DFT results

Task: estimate the r2SCAN result for triclinic TiCrO2N (P-1).
Answer: formation enthalpy -2.28 eV/atom

Task: estimate the HSEsol result for BaScHfSbSe6 (Pc).
Answer: formation enthalpy -1.44 eV/atom

Q: What does r2SCAN give for orthorhombic CaHfO3 (calcium hafnium oxide) (Cmcm)?
A: The formation enthalpy is -3.59 eV/atom.
In experiments on CaHfO3 (Pnma), the formation enthalpy is -433 kcal/mol (298 K).

Task: estimate the HSEsol result for tetragonal MgAs4 (P4_12_12).
Answer: formation enthalpy -0.30 eV/atom
In the lab, MgAs4 (P41212) shows a formation enthalpy of -126 kJ/mol, or -0.261 eV/atom (298 K).

Q: What does r2SCAN give for SrC6H (P-6m2)?
A: The formation enthalpy is -0.17 eV/atom.

Task: estimate the r2SCAN result for monoclinic AgCs4PO4 (P2_1/c).
Answer: formation enthalpy -1.85 eV/atom

Q: What does r2SCAN give for Re8RuOs (Amm2)?
A: The formation enthalpy is -0.04 eV/atom.

Task: estimate the r2SCAN+U result for KTiO2 (I-42d).
Answer: formation enthalpy -2.55 eV/atom

Q: What does r2SCAN give for Lu3HfN4 (Cmmm)?
A: The formation enthalpy is -2.07 eV/atom.

Q: What does r2SCAN+rVV10 give for rhombohedral CdMgTeSe (R3m)?
A: The formation enthalpy is -0.92 eV/atom.

Q: What does r2SCAN give for cubic InRhTaLi (F-43m)?
A: The formation enthalpy is -0.41 eV/atom.

Q: What does r2SCAN+D4 give for mitrofanovite Pt3Te4 (R-3m)?
A: The formation enthalpy is -0.41 eV/atom.